Computed values

When the Ag-Cu compound Ag$_3$Cu$_2$ in Fmmm is calculated with PET-MAD-S 1.6 (machine-learned potential), the volume is 15.0 Å³ per atom.